* HfVO4 in I41md: AM05 DOS within ~0.4 eV of EF 0.376 states/eV per atom, spin polarisation in the vicinity of the Fermi level 92.18 %, maximum atom-resolved spin moment 0.984 μB